Simulation summary

Formula  Method  Remark  Mass density [g/cc]
a-Si23Te51Se26  r2SCAN+rVV10  a learned potential made the glass  4.48